{"formula": "monoclinic Ni₄Ge₃Si", "sg": "P2₁/m, No. 11", "xc": "DFT-r2SCAN", "bare Drude plasma energy [eV]": 5.12, "lowest of the three principal unscreened plasma energies [eV]": 4.53, "lowest plasmon energy ħω_pl [eV]": 19.40, "solar absorptance of an opaque sample [%]": 44, "visible transmittance T_vis at a film thickness of 10 nm [%]": 21, "width of the hyperbolic frequency range [eV]": 0.00}
{"formula": "orthorhombic SrAu₂Al intermetallic", "sg": "Pnma, No. 62", "xc": "DFT-r2SCAN", "bare Drude plasma energy [eV]": 3.64, "lowest of the three principal unscreened plasma energies [eV]": 3.18, "lowest plasmon energy ħω_pl [eV]": 8.99, "−ε_1/ε_2 at 633 nm": 0.51, "solar absorptance of an opaque sample [%]": 35, "visible transmittance T_vis at a film thickness of 10 nm [%]": 31}